* SnGe3C6 in Imm2: PBEsol computed Eg 0.00 eV
* orthorhombic LuTaO4 in Cmc21: PBE0 computed Eg 5.80 eV
* TiMnCo2 in P4/mmm: LDA computed Eg 0.00 eV
* MgLaPt2Al2 in P-3m1: AM05 computed Eg 0.00 eV
* monoclinic ZrTiSe3Te in Cm, -1% biaxial strain in the (100) plane: HSE06 computed Eg 0.00 eV
* monoclinic Zr2NiS4 in Cm, -4.5% uniaxial strain along [010], other dimensions held: HSE06 computed Eg 0.45 eV
* triclinic Ge2SnSi3C6 in P1: HSEsol computed Eg 0.88 eV
* Ca2B2SiO7 in P-421m, -2% uniaxial strain along [100]: HSE06 computed Eg 7.77 eV